Simulation summary

(-111)-oriented monoclinic HfO2 after surface hydroxylation (2.3 × 10¹⁴ terminal and 2.3 × 10¹⁴ bridging OH groups/cm²), intact adsorbed W(CO)6, 0.76 nm⁻² coverage | r2SCAN on r2SCAN+rVV10 geometries (remark: a bond of the surface opens) | ΔVL on adsorption with respect to the adsorbate-free substrate: 0.36 eV
AlN(10-10) with one NH2 on each surface Al atom and one H on each surface N atom, reacted HCl (split into Cl (with no bond to the surface) and H (on N)), 1.08 nm⁻² coverage | r2SCAN on r2SCAN+rVV10 geometries (remark: other products may be lower) | ΔVL on adsorption with respect to the adsorbate-free substrate: 0.96 eV
dried amorphous SiO2, with strained, exposed Si and 1.4 free OH per nm², reacted HfF4 (split into F2Hf (on O) and 2 × F (on Si)), coverage 0.69 per nm² | r2SCAN on r2SCAN+rVV10 geometries (remark: one small patch, and a learned potential made the glass; the surface is metastable, as it has a lower form; other products may be lower) | ΔVL on adsorption with respect to the adsorbate-free substrate: 0.28 eV
hydroxylated MgO(111) surface with 13.1 bridging OH groups per nm², adsorbed product of the step O-H* + MgCp2 → O-Mg(C5H5)* + CpH, 1.09 nm⁻² coverage | r2SCAN on r2SCAN+rVV10 geometries (remark: the product may have lower forms) | ΔVL on adsorption with respect to the adsorbate-free substrate: 1.74 eV
amorphous InGaZnO4 surface with OH at an areal density of 6.9 nm⁻², adsorbed product of the step O-H* + O-HfCl3* → (O)2HfCl2* + HCl (earlier: HfCl4 binds at O-H and loses Cl as HCl), 0.86 nm⁻² coverage | r2SCAN on r2SCAN+rVV10 geometries (remark: one small patch, and a learned potential made the glass; the surface is metastable, as it has a lower form; the product may have lower forms) | ΔVL on adsorption with respect to the adsorbate-free substrate: 1.13 eV
α-Al2O3 (0001) (hydroxylated, bridging OH: 15.3 nm⁻²), adsorbed product of the step O-H* + SiH2I2 → O-SiH2I* + HI, 0.73 nm⁻² coverage | r2SCAN on r2SCAN+rVV10 geometries (remark: the product may have lower forms) | ΔVL on adsorption with respect to the adsorbate-free substrate: 0.81 eV
a-Si3N4 surface at coverages of 4.3 nm⁻² for NH2 and 4.3 nm⁻² for NH, reacted CO2 (turned into CH2NO2 (with NH2 from the slab, on Si)), 0.86 nm⁻² coverage | r2SCAN on r2SCAN+rVV10 geometries (remark: one small patch, and a learned potential made the glass; the surface is metastable, as it has a lower form; other products may be lower) | ΔVL on adsorption with respect to the adsorbate-free substrate: 0.10 eV
Si(100)(2×1) with 0.5 ML NH2 and 0.5 ML H paired on each dimer, with NH2 confined to one side of the row, intact adsorbed MgCp2, 0.85 nm⁻² coverage | r2SCAN on r2SCAN+rVV10 geometries (remark: partly dissociated, with a bond stretched by over 18%) | ΔVL on adsorption with respect to the adsorbate-free substrate: 1.00 eV
bare InP(110), intact adsorbed MeOH, coverage 0.68 per nm² | r2SCAN on r2SCAN+rVV10 geometries | ΔVL on adsorption with respect to the adsorbate-free substrate: -0.39 eV
Si0.5Ge0.5(100)-(2×1) slab whose dimer atoms each carry one H, adsorbed product of the step Si-H* + Hf(NEtMe)4 → Si-Hf(NEtMe)3* + HNEtMe, 0.82 nm⁻² coverage | r2SCAN on r2SCAN+rVV10 geometries (remark: one random arrangement of the alloy; the product may have lower forms) | ΔVL on adsorption with respect to the adsorbate-free substrate: -0.88 eV